Task: estimate the DFT (PBEsol) result for intermetallic HfTiNb₈ (Cmmm) (+3% biaxial strain in the (010) plane) (remark: without LO-TO splitting).
Answer: highest optical phonon frequency at Γ 227 cm⁻¹

Q: What does HSE06 hybrid DFT give for BaRuNiGe2 (I-4m2) (remark: without LO-TO splitting)?
A: The highest optical phonon frequency at Γ is 290 cm⁻¹.

Q: What does r2SCAN meta-GGA give for HfTaNbC2 (Imm2) (-2% biaxial strain in the (001) plane) (remark: without LO-TO splitting)?
A: The highest optical phonon frequency at Γ is 678 cm⁻¹.

Task: estimate the HISS result for intermetallic Ca₂NiPt₃ (R-3m) (remark: without LO-TO splitting).
Answer: highest optical phonon frequency at Γ 248 cm⁻¹

Q: What does DFT (PBEsol) give for Ag₂GeTe₃ (Imm2) (remark: without LO-TO splitting)?
A: The highest optical phonon frequency at Γ is 220 cm⁻¹.

Task: estimate the DFT (PBEsol) result for intermetallic Y₃Fe₂Cd (P4/mmm) (on the lattice of Y3Fe2Zn) (remark: without LO-TO splitting).
Answer: highest optical phonon frequency at Γ 197 cm⁻¹

Task: estimate the PET-OMat-S (machine-learned potential) result for Mn₆InGaC₂ (manganese indium gallium carbide) (Fm-3m) (+2% uniaxial strain along [001]) (remark: without LO-TO splitting).
Answer: highest optical phonon frequency at Γ 661 cm⁻¹

Q: What does DFT (PBEsol) give for LiTlBr₂ (lithium thallium bromide) (Cmcm) (remark: without LO-TO splitting)?
A: The highest optical phonon frequency at Γ is 343 cm⁻¹.

Task: estimate the DFT (PBEsol) result for RbSeO₄ (P-1) (on the lattice of KSeO4) (remark: without LO-TO splitting).
Answer: highest optical phonon frequency at Γ 947 cm⁻¹

Task: estimate the r2SCAN meta-GGA result for Ca₃SeC₃ (P-6m2) (-2.25% uniaxial strain along [0001], other dimensions held) (remark: without LO-TO splitting).
Answer: highest optical phonon frequency at Γ 1748 cm⁻¹

Q: What does r2SCAN meta-GGA give for YSc₂AlN₄ (yttrium scandium aluminum nitride) (Pmmm) (remark: without LO-TO splitting)?
A: The highest optical phonon frequency at Γ is 656 cm⁻¹.

Task: estimate the r2SCAN+D3(BJ)-ATM result for Li₂BeSiTe₄ (I-4) (at 6 GPa) (remark: without LO-TO splitting).
Answer: highest optical phonon frequency at Γ 518 cm⁻¹

Task: estimate the DFT (PBEsol) result for intermetallic Au₂PdIn (I4/mmm) (remark: without LO-TO splitting).
Answer: highest optical phonon frequency at Γ 153 cm⁻¹

Task: estimate the r2SCAN+rVV10 result for HfSTe (P-6m2) (remark: without LO-TO splitting).
Answer: highest optical phonon frequency at Γ 369 cm⁻¹

Q: What does WC give for VRu2 (Immm) (remark: without LO-TO splitting)?
A: The highest optical phonon frequency at Γ is 235 cm⁻¹.

Q: What does r2SCAN meta-GGA give for intermetallic SrMg₂InSn (I4mm) (remark: without LO-TO splitting)?
A: The highest optical phonon frequency at Γ is 234 cm⁻¹.